Relaxed structures from a DFT study of H2 adsorbed on Mo(321) precovered with 3.0 (CH3)3CN per nm²

They can include metastable forms and reference structures, such as a clean host or a free molecule. Learned potentials proposed many of the starting structures, and made any amorphous part.

A slab (C20H47Mo99N5), relaxed in rev-vdW-DF2 with the first 45 atoms held:
171
Lattice="13.6343 0 0 -5.9991 12.2436 0 0 0 27.5" pbc="T T F"
Mo 0 0 6
Mo 2.363 1.36 6
Mo 4.727 2.721 6
Mo 7.09 4.081 6
Mo 9.453 5.442 6
Mo -1.818 6.802 6
Mo 0.545 8.162 6
Mo 2.909 9.523 6
Mo 5.272 10.883 6
Mo 9.271 0.292 6.842
Mo 11.635 1.652 6.842
Mo 0.364 3.012 6.842
Mo 2.727 4.373 6.842
Mo 5.09 5.733 6.842
Mo 7.453 7.094 6.842
Mo -3.818 8.454 6.842
Mo -1.454 9.814 6.842
Mo 0.909 11.175 6.842
Mo 4.908 0.583 7.683
Mo 7.272 1.943 7.683
Mo 9.635 3.304 7.683
Mo -1.636 4.664 7.683
Mo 0.727 6.025 7.683
Mo 3.09 7.385 7.683
Mo 5.454 8.745 7.683
Mo 7.817 10.106 7.683
Mo -3.454 11.466 7.683
Mo 0.545 0.874 8.525
Mo 2.909 2.235 8.525
Mo 5.272 3.595 8.525
Mo 7.635 4.956 8.525
Mo 9.998 6.316 8.525
Mo -1.272 7.676 8.525
Mo 1.091 9.037 8.525
Mo 3.454 10.397 8.525
Mo 5.817 11.758 8.525
Mo 9.817 1.166 9.366
Mo 12.18 2.526 9.366
Mo 0.909 3.887 9.366
Mo 3.272 5.247 9.366
Mo 5.636 6.608 9.366
Mo 7.999 7.968 9.366
Mo -3.272 9.328 9.366
Mo -0.909 10.689 9.366
Mo 1.454 12.049 9.366
Mo 3.085 0.118 10.217
Mo 5.449 1.466 10.212
Mo 7.821 2.836 10.212
Mo 10.179 4.191 10.201
Mo -1.083 5.551 10.221
Mo 1.283 6.919 10.22
Mo 3.657 8.284 10.228
Mo 6.018 9.639 10.219
Mo -5.272 10.985 10.238
Mo 5.846 4.498 11.031
Mo -3.048 7.213 11.039
Mo 12.395 0.414 11.098
Mo 1.113 1.77 11.073
Mo 3.471 3.12 11.08
Mo 8.198 5.857 11.063
Mo -0.709 8.561 11.069
Mo 1.67 9.947 11.069
Mo 4.03 11.299 11.067
Mo 7.975 0.713 11.899
Mo 10.384 2.073 11.9
Mo -0.896 3.419 11.888
Mo 1.464 4.77 11.911
Mo 3.838 6.127 11.897
Mo 6.2 7.522 11.911
Mo 8.585 8.854 11.902
Mo -2.704 10.217 11.915
Mo -0.368 11.571 11.851
Mo 6.025 2.344 12.741
Mo 10.738 5.099 12.745
Mo 3.675 1.015 12.786
Mo 8.358 3.739 12.754
Mo -0.519 6.432 12.787
Mo 1.842 7.815 12.757
Mo 4.213 9.121 12.787
Mo -4.625 11.865 12.79
Mo 6.577 10.553 12.876
Mo 4.053 3.966 13.444
Mo 12.903 1.206 13.542
Mo 6.344 5.331 13.537
Mo 8.792 6.7 13.464
Mo -0.122 9.445 13.467
Mo 2.173 10.795 13.462
Mo 4.425 12.169 13.518
Mo 1.578 2.592 13.596
Mo -2.525 8.059 13.574
Mo 10.841 2.913 14.223
Mo 2.03 5.547 14.219
Mo 6.808 8.237 14.241
Mo -2.068 11.029 14.238
Mo 6.158 0.175 14.35
Mo 8.511 1.565 14.32
Mo -0.528 4.191 14.251
Mo 4.267 6.893 14.272
Mo -4.572 9.622 14.298
N 6.137 11.78 14.588
N 1.241 3.929 15.298
N 6.083 6.575 15.302
N -2.755 9.317 15.31
N 7.328 0.917 15.792
H 8.016 4.663 15.95
H 5.779 9.402 15.995
H 8.608 6.341 16.053
H -0.582 7.794 16.085
H 4.33 10.412 16.069
C 6.195 11.546 16.056
H -5.322 12.123 16.132
H 7.994 10.34 16.157
H -0.231 9.537 16.271
H 12.036 1.45 16.448
H 3.624 3.329 16.355
H 5.642 4.148 16.398
C 5.362 10.325 16.442
H 10.502 0.562 16.532
H 2.628 1.867 16.472
C 7.966 5.587 16.548
C 7.64 11.341 16.517
C 6.527 6.108 16.645
H -2.873 6.891 16.573
C 1.52 3.721 16.744
C -0.799 8.686 16.695
C -2.305 8.989 16.693
C 11.573 0.508 16.781
C 2.784 2.872 16.899
H 2.488 5.681 16.914
H 0.256 1.984 16.996
C 5.619 4.976 17.126
H 5.156 0.38 17.244
H 4.582 5.327 17.221
C -3.054 7.763 17.221
H 9.499 7.96 17.248
H -2.127 11.101 17.196
C 7.269 0.898 17.259
H -0.598 3.533 17.251
H 0.755 5.677 17.333
H 1.102 10.97 17.349
H 5.475 2.123 17.368
C 0.352 2.994 17.413
C 1.689 5.098 17.409
H 7.135 8.082 17.356
H 2.774 11.569 17.428
H 7.822 2.986 17.495
H 8.395 5.39 17.545
H 5.355 10.186 17.535
H 9.207 1.872 17.555
C -2.602 10.192 17.598
H 7.709 11.301 17.616
C 5.817 1.134 17.698
C 6.459 7.264 17.651
H 5.435 7.664 17.712
H -0.43 8.51 17.719
H -3.684 10.372 17.662
C 8.156 2.003 17.85
C 1.744 11.764 17.756
H 11.682 0.421 17.874
H 3.066 2.768 17.959
H 5.949 4.595 18.106
H -2.721 7.517 18.243
H 0.52 2.907 18.498
H 1.953 4.995 18.474
H -2.217 10.025 18.617
H 6.757 6.916 18.653
H 5.717 1.07 18.795
H 1.71 11.719 18.856
H 8.104 1.992 18.951
H 2.295 0.461 19.25
H 1.89 0.464 19.883

A slab (C20H47Mo99N5), relaxed in rev-vdW-DF2 with the first 45 atoms held:
171
Lattice="13.6343 0 0 -5.9991 12.2436 0 0 0 27.5" pbc="T T F"
Mo 0 0 6
Mo 2.363 1.36 6
Mo 4.727 2.721 6
Mo 7.09 4.081 6
Mo 9.453 5.442 6
Mo -1.818 6.802 6
Mo 0.545 8.162 6
Mo 2.909 9.523 6
Mo 5.272 10.883 6
Mo 9.271 0.291 6.841
Mo 11.635 1.652 6.841
Mo 0.364 3.012 6.841
Mo 2.727 4.373 6.841
Mo 5.09 5.733 6.841
Mo 7.453 7.093 6.841
Mo -3.818 8.454 6.841
Mo -1.454 9.814 6.841
Mo 0.909 11.175 6.841
Mo 4.908 0.583 7.683
Mo 7.272 1.943 7.683
Mo 9.635 3.304 7.683
Mo -1.636 4.664 7.683
Mo 0.727 6.025 7.683
Mo 3.09 7.385 7.683
Mo 5.454 8.745 7.683
Mo 7.817 10.106 7.683
Mo -3.454 11.466 7.683
Mo 0.545 0.875 8.525
Mo 2.909 2.235 8.525
Mo 5.272 3.595 8.525
Mo 7.635 4.956 8.525
Mo 9.998 6.316 8.525
Mo -1.272 7.677 8.525
Mo 1.091 9.037 8.525
Mo 3.454 10.397 8.525
Mo 5.817 11.758 8.525
Mo 9.817 1.166 9.366
Mo 12.18 2.526 9.366
Mo 0.909 3.887 9.366
Mo 3.272 5.247 9.366
Mo 5.636 6.608 9.366
Mo 7.999 7.968 9.366
Mo -3.272 9.328 9.366
Mo -0.909 10.689 9.366
Mo 1.454 12.049 9.366
Mo 3.084 0.11 10.239
Mo 5.469 1.475 10.226
Mo 7.822 2.834 10.211
Mo 10.167 4.185 10.216
Mo -1.102 5.557 10.198
Mo 1.271 6.903 10.211
Mo 3.647 8.277 10.21
Mo 6.003 9.639 10.212
Mo -5.26 10.988 10.216
Mo 1.675 9.934 11.029
Mo 12.404 0.41 11.071
Mo 1.106 1.767 11.084
Mo 3.474 3.145 11.082
Mo 5.844 4.492 11.068
Mo 8.201 5.86 11.091
Mo -3.064 7.213 11.068
Mo -0.703 8.564 11.067
Mo 4.024 11.302 11.066
Mo 1.448 4.795 11.827
Mo 8.018 0.708 11.915
Mo 10.373 2.083 11.876
Mo -0.876 3.426 11.86
Mo 3.797 6.157 11.901
Mo 6.204 7.509 11.904
Mo 8.562 8.877 11.887
Mo -2.722 10.21 11.924
Mo -0.338 11.557 11.889
Mo 3.707 1.012 12.74
Mo 10.797 5.072 12.722
Mo 1.868 7.787 12.747
Mo 6.03 2.311 12.785
Mo -0.484 6.425 12.785
Mo 4.193 9.178 12.772
Mo 6.577 10.512 12.766
Mo 8.381 3.727 12.861
Mo -4.676 11.892 12.912
Mo -0.118 9.401 13.43
Mo 12.818 1.309 13.512
Mo 3.953 3.984 13.457
Mo 6.253 5.35 13.516
Mo 8.717 6.644 13.545
Mo 4.601 12.128 13.465
Mo 1.612 2.638 13.553
Mo -2.582 8.001 13.581
Mo 2.183 10.771 13.551
Mo 8.643 1.419 14.25
Mo 10.905 2.898 14.213
Mo 6.674 8.333 14.231
Mo -2.104 10.932 14.239
Mo 6.1 0.076 14.268
Mo -0.263 4.354 14.266
Mo 4.337 6.987 14.329
Mo -4.643 9.547 14.295
Mo 2.014 5.609 14.39
N 0.912 0.947 14.599
N 7.971 4.958 14.58
N -2.84 9.299 15.334
N 1.882 12.031 15.324
H -1.352 4.333 15.816
N 3.164 6.348 15.827
H 3.172 0.289 16.009
H 6.31 3.385 15.985
C 8.044 4.722 16.049
C 1.031 0.763 16.077
H 7.882 2.546 16.096
H -0.613 4.779 16.073
H 10.111 5.44 16.114
H -1.721 6.955 16.103
H 2.449 9.467 16.117
H -4.733 10.845 16.113
H 7.181 11.407 16.064
H 2.814 2.001 16.241
H 9.926 3.649 16.165
H -0.487 8.217 16.212
H 4.299 11.19 16.297
C 7.313 3.438 16.436
C 2.479 0.988 16.518
H 12.726 1.669 16.52
C 9.498 4.621 16.513
H 6.263 5.853 16.494
H 7.727 6.852 16.46
C -5.454 11.611 16.477
H 0.472 2.809 16.571
H 0.786 9.903 16.58
C -1.4 7.831 16.693
C -2.503 8.89 16.731
C 2.187 11.558 16.701
C 0.149 1.783 16.814
C 7.328 5.872 16.772
C 1.846 10.071 16.818
H 9.956 0.579 16.939
H 9.586 7.385 16.879
H -1.222 10.633 17.013
C 3.677 11.758 17.013
H 2.9 4.086 17.298
H 4.602 4.602 17.269
C 3.158 6.246 17.293
H 6.27 0.077 17.425
H 1.046 5.723 17.401
C -3.73 8.283 17.418
H 9.059 8.989 17.444
H 7.232 3.356 17.532
H 1.37 7.468 17.526
C -2.03 10.103 17.543
H 2.588 0.857 17.607
H 9.572 4.603 17.613
H 5.138 7.134 17.592
H 3.806 8.306 17.597
H -5.48 11.496 17.573
C 7.335 0.102 17.711
C 3.612 4.829 17.689
H -1.145 7.493 17.711
H -2.853 10.811 17.712
H 7.652 1.15 17.767
C 1.733 6.475 17.82
H 2.036 9.714 17.843
H 0.23 1.64 17.904
H 7.415 5.779 17.866
C 4.099 7.295 17.908
H 3.913 11.404 18.031
H -3.489 8 18.456
H -1.646 9.782 18.524
H 1.431 11.904 18.715
H 3.662 4.729 18.785
H 1.709 6.401 18.919
H 4.064 7.243 19.008

A slab (C20H47Mo99N5), relaxed in rev-vdW-DF2 with the first 45 atoms held:
171
Lattice="13.6343 0 0 -5.9991 12.2436 0 0 0 27.5" pbc="T T F"
Mo 0 0 6
Mo 2.363 1.36 6
Mo 4.727 2.721 6
Mo 7.09 4.081 6
Mo 9.453 5.442 6
Mo -1.818 6.802 6
Mo 0.545 8.162 6
Mo 2.909 9.523 6
Mo 5.272 10.883 6
Mo 9.271 0.291 6.841
Mo 11.635 1.652 6.841
Mo 0.364 3.012 6.841
Mo 2.727 4.373 6.841
Mo 5.09 5.733 6.841
Mo 7.453 7.093 6.841
Mo -3.818 8.454 6.841
Mo -1.454 9.814 6.841
Mo 0.909 11.175 6.841
Mo 4.908 0.583 7.683
Mo 7.272 1.943 7.683
Mo 9.635 3.304 7.683
Mo -1.636 4.664 7.683
Mo 0.727 6.025 7.683
Mo 3.09 7.385 7.683
Mo 5.454 8.745 7.683
Mo 7.817 10.106 7.683
Mo -3.454 11.466 7.683
Mo 0.545 0.875 8.525
Mo 2.909 2.235 8.525
Mo 5.272 3.595 8.525
Mo 7.635 4.956 8.525
Mo 9.998 6.316 8.525
Mo -1.272 7.677 8.525
Mo 1.091 9.037 8.525
Mo 3.454 10.397 8.525
Mo 5.817 11.758 8.525
Mo 9.817 1.166 9.366
Mo 12.18 2.526 9.366
Mo 0.909 3.887 9.366
Mo 3.272 5.247 9.366
Mo 5.636 6.608 9.366
Mo 7.999 7.968 9.366
Mo -3.272 9.328 9.366
Mo -0.909 10.689 9.366
Mo 1.454 12.049 9.366
Mo 3.096 0.113 10.225
Mo 5.473 1.472 10.22
Mo 7.805 2.823 10.233
Mo 10.175 4.197 10.198
Mo -1.102 5.551 10.204
Mo 1.282 6.904 10.206
Mo 3.638 8.28 10.202
Mo 6.013 9.626 10.229
Mo -5.255 10.999 10.208
Mo -0.69 8.59 11.043
Mo 1.672 9.935 11.031
Mo 12.401 0.396 11.065
Mo 1.115 1.781 11.094
Mo 3.482 3.132 11.088
Mo 5.839 4.494 11.094
Mo 8.205 5.854 11.067
Mo -3.075 7.212 11.059
Mo 4.038 11.296 11.071
Mo 8.024 0.697 11.929
Mo 10.386 2.08 11.887
Mo -0.91 3.405 11.853
Mo 1.434 4.813 11.883
Mo 3.838 6.154 11.902
Mo 6.201 7.49 11.885
Mo 8.556 8.867 11.911
Mo -2.695 10.242 11.878
Mo -0.327 11.587 11.905
Mo 8.441 3.75 12.741
Mo -0.526 6.424 12.718
Mo 1.83 7.825 12.745
Mo 3.721 0.974 12.758
Mo 10.758 5.078 12.769
Mo 4.193 9.168 12.767
Mo 6.584 10.483 12.774
Mo -4.699 11.886 12.846
Mo 6.039 2.357 12.931
Mo -2.498 8.053 13.424
Mo 1.613 2.585 13.526
Mo 3.868 3.988 13.52
Mo 6.358 5.291 13.546
Mo -0.192 9.439 13.46
Mo 2.189 10.757 13.548
Mo 4.617 12.127 13.466
Mo 12.836 1.32 13.551
Mo 8.7 6.67 13.579
Mo 8.656 1.446 14.231
Mo 10.916 2.916 14.246
Mo 4.304 6.99 14.227
Mo -4.475 9.521 14.224
Mo -2.149 11.044 14.25
Mo 6.162 0.063 14.328
Mo -0.414 4.299 14.331
Mo 1.94 5.648 14.29
Mo 6.585 8.226 14.269
N 0.949 0.847 14.568
N 5.597 3.646 14.609
N 8.353 7.997 15.346
N 1.973 12.012 15.33
N 0.596 5.272 15.73
H 3.268 0.374 15.784
C 1.12 0.596 16.027
H -3.642 11.028 15.966
H 4.418 11.024 15.98
H 7.461 11.077 15.994
H 5.755 1.297 16.149
H 4.107 2.023 16.082
H 7.773 2.856 16.101
C 5.681 3.482 16.089
H 2.408 9.42 16.109
H 7.525 4.6 16.243
H 9.15 5.581 16.187
H -1.11 7.282 16.271
C -3.565 12.096 16.305
H 12.632 0.35 16.401
H 1.98 2.573 16.416
H 5.099 5.562 16.443
H -3.098 6.655 16.397
H 0.564 7.842 16.371
C 5.111 2.133 16.506
H 3.751 4.402 16.512
C 7.567 12.026 16.549
H 0.22 2.472 16.62
C 7.124 3.63 16.56
H 10.276 0.418 16.705
C 2.41 11.531 16.675
C 1.162 1.93 16.782
C 4.811 4.548 16.776
C 9.546 6.403 16.803
C 8.636 7.633 16.765
H 0.866 10.009 16.786
C 3.938 11.615 16.786
C -0.203 7.252 16.893
C 1.961 10.08 16.873
H 6.769 6.542 17.001
H -3.316 9.006 16.983
H -1.679 4.856 17.081
C 0.285 5.806 17.063
H -3.317 12.056 17.377
H 2.342 6.414 17.454
C 7.31 7.364 17.485
H 6.667 8.261 17.459
C -4.272 8.779 17.484
H 8.741 9.685 17.51
H 5.069 2.035 17.603
H 7.68 11.81 17.624
H 8.054 1.209 17.654
H 7.2 3.541 17.656
C -0.807 4.968 17.746
H 6.687 0.061 17.769
C 7.783 0.151 17.778
H 9.673 6.038 17.836
H 4.286 11.209 17.75
H 1.296 1.764 17.864
H 4.914 4.497 17.873
C 1.557 5.801 17.926
H -0.417 7.717 17.87
H 2.262 9.71 17.867
H -0.436 3.965 18
H 1.939 4.776 18.047
H 7.483 7.095 18.539
H -4.048 8.489 18.523
H -1.143 5.454 18.676
H 2.143 12.06 18.764
H 1.346 6.215 18.925
H 7.697 2.425 20.475
H 7.113 2.384 20.945

A slab (C20H47Mo99N5), relaxed in rev-vdW-DF2 with the first 45 atoms held:
171
Lattice="13.6343 0 0 -5.9991 12.2436 0 0 0 27.5" pbc="T T F"
Mo 0 0 6
Mo 2.363 1.36 6
Mo 4.727 2.721 6
Mo 7.09 4.081 6
Mo 9.453 5.442 6
Mo -1.818 6.802 6
Mo 0.545 8.162 6
Mo 2.909 9.523 6
Mo 5.272 10.883 6
Mo 9.271 0.291 6.841
Mo 11.635 1.652 6.841
Mo 0.364 3.012 6.841
Mo 2.727 4.373 6.841
Mo 5.09 5.733 6.841
Mo 7.453 7.093 6.841
Mo -3.818 8.454 6.841
Mo -1.454 9.814 6.841
Mo 0.909 11.175 6.841
Mo 4.908 0.583 7.683
Mo 7.272 1.943 7.683
Mo 9.635 3.304 7.683
Mo -1.636 4.664 7.683
Mo 0.727 6.025 7.683
Mo 3.09 7.385 7.683
Mo 5.454 8.745 7.683
Mo 7.817 10.106 7.683
Mo -3.454 11.466 7.683
Mo 0.545 0.875 8.525
Mo 2.909 2.235 8.525
Mo 5.272 3.595 8.525
Mo 7.635 4.956 8.525
Mo 9.998 6.316 8.525
Mo -1.272 7.677 8.525
Mo 1.091 9.037 8.525
Mo 3.454 10.397 8.525
Mo 5.817 11.758 8.525
Mo 9.817 1.166 9.366
Mo 12.18 2.526 9.366
Mo 0.909 3.887 9.366
Mo 3.272 5.247 9.366
Mo 5.636 6.608 9.366
Mo 7.999 7.968 9.366
Mo -3.272 9.328 9.366
Mo -0.909 10.689 9.366
Mo 1.454 12.049 9.366
Mo 3.092 0.116 10.2
Mo 5.467 1.464 10.226
Mo 7.834 2.838 10.208
Mo 10.185 4.194 10.224
Mo -1.071 5.554 10.218
Mo 1.262 6.906 10.234
Mo 3.63 8.279 10.202
Mo 5.986 9.632 10.207
Mo -5.263 10.982 10.208
Mo 12.398 0.426 11.043
Mo 1.126 1.769 11.027
Mo 3.492 3.134 11.069
Mo 5.856 4.479 11.064
Mo 8.206 5.864 11.094
Mo -3.059 7.216 11.09
Mo -0.705 8.575 11.093
Mo 1.662 9.94 11.07
Mo 4.013 11.295 11.065
Mo 8.01 0.708 11.914
Mo 10.394 2.083 11.876
Mo -0.871 3.423 11.901
Mo 1.481 4.776 11.925
Mo 3.838 6.16 11.891
Mo 6.178 7.487 11.854
Mo 8.527 8.89 11.889
Mo -2.706 10.231 11.904
Mo -0.347 11.575 11.878
Mo 1.899 7.831 12.743
Mo 6.562 10.505 12.72
Mo -4.714 11.902 12.744
Mo 3.643 1.005 12.761
Mo 6.036 2.326 12.765
Mo 8.389 3.727 12.845
Mo 10.812 5.059 12.755
Mo 4.21 9.164 12.781
Mo -0.501 6.433 12.923
Mo 4.587 12.143 13.428
Mo 12.893 1.276 13.453
Mo 1.652 2.595 13.539
Mo 4.072 3.964 13.467
Mo 8.708 6.669 13.528
Mo -2.661 8.065 13.538
Mo -0.18 9.384 13.536
Mo 6.29 5.405 13.55
Mo 2.15 10.762 13.599
Mo 8.612 1.378 14.227
Mo 2.107 5.516 14.244
Mo -2.25 11.067 14.226
Mo 6.032 0.073 14.257
Mo 10.943 2.904 14.257
Mo -0.387 4.127 14.318
Mo 4.375 6.995 14.251
Mo 6.671 8.384 14.33
Mo -4.604 9.723 14.298
N 8.03 4.932 14.568
N -0.907 7.721 14.599
N 1.41 3.808 15.331
N 1.772 12.131 15.365
H 10.361 4.616 15.747
N 7.67 9.381 15.723
H 7.092 2.791 15.94
H 1.402 7.982 15.864
H 1.715 1.184 16.036
H 3.806 2.687 16.021
H 9.57 2.962 15.981
C 8.206 4.668 16.023
H -1.298 5.445 16.103
H 0.996 6.25 16.113
C -0.729 7.556 16.069
H 7.25 11.948 16.197
C 9.583 4.044 16.294
H -2.645 6.584 16.33
H 5.684 11.121 16.307
H 6.113 4.201 16.375
C 0.741 7.291 16.402
H -0.63 9.705 16.416
C 7.1 3.733 16.519
H 8.854 6.718 16.466
H 3.297 10.175 16.483
C -1.589 6.407 16.581
H 7.112 6.426 16.641
H -2.262 9.014 16.591
H 1.575 9.753 16.622
H 0.203 1.81 16.746
C 1.807 3.276 16.672
H 3.714 4.334 16.726
H 10.007 0.418 16.807
C 1.302 1.837 16.824
C 3.335 3.302 16.811
C 8.105 5.983 16.805
C -1.192 8.834 16.79
C 6.639 11.288 16.83
C 1.97 11.868 16.82
C 7.353 9.945 17.043
C 2.361 10.404 17.019
H 5.522 8.777 17.232
H -0.171 11.566 17.178
H -4.313 10.852 17.281
C 9.081 0.514 17.395
H 6.382 0.997 17.428
H 8.776 1.57 17.41
H 9.849 4.04 17.363
H 0.933 7.363 17.485
H 7.234 3.501 17.588
C 0.658 12.182 17.558
H 0.098 4.204 17.666
H -1.483 6.286 17.672
H 1.596 1.425 17.804
H 3.646 2.895 17.788
C 1.188 4.123 17.795
H 1.62 5.131 17.824
C 6.419 9.011 17.83
C -4.977 10.162 17.826
H 6.442 11.788 17.793
H 8.242 5.807 17.885
H -1.039 8.753 17.878
H -4.448 9.206 17.962
H 6.922 8.069 18.087
H 2.502 10.174 18.088
H 9.302 0.218 18.433
H 0.761 11.985 18.638
H 1.382 3.644 18.767
H 6.093 9.495 18.764
H -5.185 10.592 18.82
H 10.491 1.846 20.411
H 10.093 1.697 21.029

A slab (C20H45Mo99N5), relaxed in rev-vdW-DF2 with the first 45 atoms held:
169
Lattice="13.6343 0 0 -5.9991 12.2436 0 0 0 27.5" pbc="T T F"
Mo 0 0 6
Mo 2.363 1.36 6
Mo 4.727 2.721 6
Mo 7.09 4.081 6
Mo 9.453 5.442 6
Mo -1.818 6.802 6
Mo 0.545 8.162 6
Mo 2.909 9.523 6
Mo 5.272 10.883 6
Mo 9.271 0.291 6.841
Mo 11.635 1.652 6.841
Mo 0.364 3.012 6.841
Mo 2.727 4.373 6.841
Mo 5.09 5.733 6.841
Mo 7.453 7.093 6.841
Mo -3.818 8.454 6.841
Mo -1.454 9.814 6.841
Mo 0.909 11.175 6.841
Mo 4.908 0.583 7.683
Mo 7.272 1.943 7.683
Mo 9.635 3.304 7.683
Mo -1.636 4.664 7.683
Mo 0.727 6.025 7.683
Mo 3.09 7.385 7.683
Mo 5.454 8.745 7.683
Mo 7.817 10.106 7.683
Mo -3.454 11.466 7.683
Mo 0.545 0.875 8.525
Mo 2.909 2.235 8.525
Mo 5.272 3.595 8.525
Mo 7.635 4.956 8.525
Mo 9.998 6.316 8.525
Mo -1.272 7.677 8.525
Mo 1.091 9.037 8.525
Mo 3.454 10.397 8.525
Mo 5.817 11.758 8.525
Mo 9.817 1.166 9.366
Mo 12.18 2.526 9.366
Mo 0.909 3.887 9.366
Mo 3.272 5.247 9.366
Mo 5.636 6.608 9.366
Mo 7.999 7.968 9.366
Mo -3.272 9.328 9.366
Mo -0.909 10.689 9.366
Mo 1.454 12.049 9.366
Mo 3.087 0.108 10.236
Mo 5.473 1.475 10.226
Mo 7.825 2.833 10.211
Mo 10.17 4.187 10.215
Mo -1.103 5.561 10.2
Mo 1.271 6.904 10.212
Mo 3.649 8.277 10.21
Mo 6.004 9.639 10.213
Mo -5.258 10.988 10.217
Mo 1.675 9.935 11.029
Mo 12.409 0.411 11.073
Mo 1.111 1.764 11.083
Mo 3.478 3.142 11.08
Mo 5.847 4.492 11.069
Mo 8.202 5.86 11.092
Mo -3.068 7.215 11.068
Mo -0.704 8.566 11.066
Mo 4.025 11.302 11.066
Mo 1.45 4.79 11.822
Mo 8.022 0.708 11.915
Mo 10.383 2.09 11.88
Mo -0.866 3.44 11.894
Mo 3.801 6.156 11.9
Mo 6.205 7.509 11.906
Mo 8.562 8.88 11.89
Mo -2.722 10.211 11.926
Mo -0.336 11.557 11.889
Mo 3.709 1.009 12.739
Mo 10.794 5.082 12.73
Mo 1.865 7.793 12.737
Mo 6.035 2.314 12.786
Mo -0.497 6.438 12.778
Mo 4.19 9.179 12.773
Mo 6.576 10.512 12.768
Mo 8.379 3.731 12.864
Mo -4.675 11.888 12.918
Mo -0.117 9.406 13.428
Mo 12.819 1.303 13.525
Mo 1.627 2.613 13.54
Mo 3.962 3.972 13.455
Mo 6.253 5.349 13.522
Mo 4.609 12.128 13.468
Mo 8.71 6.649 13.55
Mo -2.58 8.005 13.581
Mo 2.185 10.776 13.55
Mo 8.653 1.413 14.249
Mo 10.912 2.912 14.208
Mo -0.276 4.329 14.23
Mo 6.668 8.333 14.231
Mo -2.108 10.932 14.243
Mo 6.097 0.077 14.267
Mo 1.972 5.572 14.344
Mo 4.321 6.971 14.323
Mo -4.648 9.545 14.3
N 0.912 0.951 14.608
N 7.978 4.956 14.583
N -2.844 9.296 15.337
N 1.878 12.034 15.324
N 3.137 6.303 15.79
H 3.149 0.264 16.033
H 6.348 3.37 15.998
C 8.075 4.715 16.05
C 1.025 0.799 16.089
H 7.924 2.536 16.104
H 10.152 5.426 16.081
H -1.701 6.948 16.13
H 2.428 9.465 16.109
H -4.806 10.876 16.145
H 7.131 11.485 16.124
H 2.843 1.991 16.222
H 9.959 3.634 16.156
H -0.486 8.23 16.219
H 4.287 11.179 16.302
C 7.354 3.428 16.444
C 2.478 0.996 16.525
H 12.736 1.749 16.528
H 0.493 2.877 16.509
C 9.538 4.615 16.495
H 6.291 5.825 16.535
H 7.741 6.842 16.463
C -5.493 11.668 16.518
H 0.767 9.91 16.569
C -1.393 7.839 16.705
C -2.508 8.887 16.733
C 2.176 11.556 16.701
C 0.165 1.86 16.8
C 7.362 5.859 16.787
C 1.827 10.069 16.811
H 9.95 0.567 16.95
H 9.597 7.366 16.877
H -1.243 10.642 17.026
C 3.667 11.747 17.019
H 2.89 4.021 17.238
H 4.585 4.562 17.227
H 1.003 5.653 17.295
C 3.117 6.183 17.255
H 6.26 0.081 17.422
C -3.734 8.27 17.414
H 9.049 8.968 17.428
H 7.28 3.348 17.541
H 1.325 7.393 17.498
C -2.051 10.104 17.548
H 2.585 0.888 17.617
H 9.627 4.607 17.594
C 3.588 4.77 17.641
H 5.082 7.087 17.588
H 3.739 8.247 17.588
H -5.503 11.568 17.616
C 7.324 0.099 17.712
H -1.134 7.52 17.728
H -2.881 10.804 17.711
H 7.646 1.146 17.774
C 1.681 6.389 17.76
H 2.011 9.706 17.835
H 0.264 1.765 17.894
H 7.477 5.771 17.879
C 4.038 7.236 17.893
H 3.898 11.388 18.035
H -3.498 7.995 18.455
H -1.671 9.787 18.533
H 3.63 4.66 18.737
H 1.415 11.897 18.714
H 1.63 6.269 18.855
H 3.99 7.173 18.992
